crystal; case; method; remark; lower limit of the log₁₀ uptake-rate ratio, O-covered W to Si₃N₄, at 400 °C; lower limit of the log₁₀ uptake-rate ratio, O-covered W to Si₃N₄, at 550 °C; upper limit of the decadic logarithm of the O-covered W/Si₃N₄ uptake rate ratio at 400 °C; upper limit of the decadic logarithm of the O-covered W/Si₃N₄ uptake rate ratio at 550 °C
W(110), with half a layer of O in threefold hollows (2×1) versus amorphous Si3N4 with 4.3 NH2 and 4.3 NH per nm²; initial uptake of MoF6 with no inhibitor, p_precursor = 10 Pa; transition-state theory on r²SCAN+rVV10 (no better than guessing on published processes); "this method missed its lab check on sticking probabilities; first steps on ideal surfaces, not a film's selectivity; one patch of a glass that a learned potential made; the limits are for a further step that takes 1 s or no time; the slab has a lower form; this approach missed its lab check on selectivity"; -0.8; -2.7; 1.0; 1.7